Calculated properties

model SiOCH: methylated a-SiO<sub>2</sub>, 2.8 Si-CH<sub>3</sub> nm⁻², 1.4 OH nm⁻², bis(ethylcyclopentadienyl)ruthenium adsorbed, 1.45 nm² cell; HSE06-D3(BJ)//r2SCAN+rVV10 (remark: not checked against measurements; one patch of a glass that a learned potential made; the slab may have a lower form); molecular adsorption energy (negative if bound): -0.97 eV
bare Ru(0001), tetrakis(dimethylamido)titanium adsorbed on a full inhibitor layer of aniline (bound by aniline → C6H6N* + ½ H2; 1.9 per nm²), 1.57 nm² cell; rev-vdW-DF2//r2SCAN+rVV10 (remark: not checked against measurements); molecular adsorption energy (negative if bound): -0.81 eV
amorphous Si<sub>3</sub>N<sub>4</sub>, surface groups: 4.3 NH<sub>2</sub>/nm² + 4.3 NH/nm², dicarbonyl(methylcyclopentadienyl)(nitrosyl)molybdenum adsorbed on a full inhibitor layer of acetylacetone (enol) (bound by Hacac + NH2* → C5H7O2* + NH3; 3.4 per nm²), less one molecule per cell,, 1.16 nm² cell; optB88-vdW//r2SCAN+rVV10 (remark: not checked against measurements; one patch of a glass that a learned potential made; the slab has a lower form); molecular adsorption energy (negative if bound): -1.03 eV